compound; case; theory; remark; result
the third transition state in the aqueous cleavage of the Si-O bond of SiF3-OSi(NH2)3 (a cluster model of silicon oxynitride) by water; "3 further explicit waters, in pure water, associative path; at this point: H transfer"; ωB97M-V/SMD//B3LYP-D4; -; "Si(central)–O(leaving) Wiberg index 0.48; IAO net charge q(Si) of the central atom 2.01 e; IAO charge on the leaving O -0.93 e"
intermediate in the aqueous cleavage of the Si-O bond of Si(C3H7)(OH)2-OSiH3 (a cluster model of a low-k film or a silane's monolayer) by water (helped by H3PO4); "3 further explicit waters, etchant at 1 mol/L, associative path; at this point: adduct"; ωB97M-V/SMD//B3LYP-D4; -; "Si(central)–O(leaving) Wiberg index 0.60; IAO net charge q(Si) of the central atom 1.78 e; IAO charge on the leaving O -1.03 e"
first intermediate in the aqueous cleavage of the Si-O bond of Si(OH)F2-OSiH3 (a cluster model of SiO2) by HF with acetic acid; "3 further explicit waters, etchant at 1 mol/L, its parts already together, associative path; at this point: adduct"; ωB97M-V/SMD//B3LYP-D4; -; "Si(central)–O(leaving) Wiberg index 0.67; IAO net charge q(Si) of the central atom 2.00 e; IAO charge on the leaving O -1.01 e"
second intermediate in the aqueous cleavage of the Si-O bond of Si(NHSiH3)(OSiH3)(OH)-OSiH3 (a cluster model of silicon oxynitride) by water (helped by H3PO4); "3 further explicit waters, etchant at 1 mol/L, associative path; at this point: adduct"; ωB97M-V/SMD//B3LYP-D4; -; "Si(central)–O(leaving) Wiberg index 0.68; IAO net charge q(Si) of the central atom 1.85 e; IAO charge on the leaving O -1.02 e"
fourth transition state in the aqueous cleavage of the Si-O bond of SiF3-OSi(OH)F2 (a cluster model of SiO2) by F⁻; "3 further explicit waters, etchant at 1 mol/L, associative path; at this point: Si-O breaks"; ωB97M-V/SMD//B3LYP-D4; the vibrations don't confirm a saddle; "Si(central)–O(leaving) Wiberg index 0.14; IAO net charge q(Si) of the central atom 2.01 e; IAO charge on the leaving O -0.89 e"
first intermediate in the aqueous cleavage of the Si-O bond of SiH2(OSiH3)-OSiH3 (a cluster model of hydrogen silsesquioxane) by HF with H3O⁺; "3 further explicit waters, etchant at 1 mol/L, its parts already together, associative path; at this point: adduct"; ωB97M-V/SMD//B3LYP-D4; -; "Si(central)–O(leaving) Wiberg index 0.49; IAO net charge q(Si) of the central atom 1.35 e; IAO charge on the leaving O -0.96 e; new-bond Si–F Wiberg index 0.39"
intermediate 2 of the aqueous SiF3-OSi(OH)3 + NH3 reaction (Si-O bond breaking, cluster model of SiO2); "3 further explicit waters, etchant at 1 mol/L, associative path; at this point: adduct"; ωB97M-V/SMD//B3LYP-D4; -; "Si(central)–O(leaving) Wiberg index 0.60; IAO net charge q(Si) of the central atom 1.95 e; IAO charge on the leaving O -1.02 e; new-bond Si–N Wiberg index 0.44"
the second intermediate in the aqueous cleavage of the Si-O bond of Si(OH)3-OSi(OH)3 (a cluster model of SiO2) by water (helped by H3PO4); "3 further explicit waters, etchant at 1 mol/L, associative path; at this point: adduct"; ωB97M-V/SMD//B3LYP-D4; a structure keeps a stray imaginary mode; "Si(central)–O(leaving) Wiberg index 0.40; IAO net charge q(Si) of the central atom 1.88 e; IAO charge on the leaving O -0.87 e"
the second intermediate in the aqueous cleavage of the Si-O bond of Si(OSi(OH)3)2(OH)-OSi(OH)3 (a cluster model of SiO2) by acid hydrolysis with H3O⁺; "3 further explicit waters, etchant at 1 mol/L, associative path; at this point: adduct"; ωB97M-V/SMD//B3LYP-D4; -; "Si(central)–O(leaving) Wiberg index 0.34; IAO net charge q(Si) of the central atom 1.91 e; IAO charge on the leaving O -0.85 e"
first intermediate of Si–O bond scission in SiF3-OSiH3 (SiO2 cluster model) by H2SO4 in water; "3 further explicit waters, etchant at 1 mol/L, its parts already together, associative path; at this point: adduct"; ωB97M-V/SMD//B3LYP-D4; -; "Si(central)–O(leaving) Wiberg index 0.67; IAO net charge q(Si) of the central atom 2.01 e; IAO charge on the leaving O -1.01 e"
the third transition state in the aqueous cleavage of the Si-O bond of Si(NH2)3-OSiH3 (a cluster model of silicon oxynitride) by HF2⁻; "3 further explicit waters, etchant at 1 mol/L, associative path; at this point: Si-O breaks and H transfer"; ωB97M-V/SMD//B3LYP-D4; -; "Si(central)–O(leaving) Wiberg index 0.20; IAO net charge q(Si) of the central atom 1.82 e; IAO charge on the leaving O -0.90 e"
first intermediate of Si–O bond scission in Si(OSiH3)2(OH)-OH (SiO2 cluster model) by H3PO4 in water; "3 further explicit waters, etchant at 1 mol/L, associative path; at this point: adduct"; ωB97M-V/SMD//B3LYP-D4; -; "Si(central)–O(leaving) Wiberg index 0.64; IAO net charge q(Si) of the central atom 1.87 e; IAO charge on the leaving O -0.84 e"